| compound | space group | method | mh* along a [m_0] | m*h,∥c [m_0] | hole effective mass along [010] [m_0] |
|---|---|---|---|---|---|
| C₆H₇ClO₄S | P2₁2₁2₁ | r²SCAN+rVV10 | 2.9 | 22 | 24 |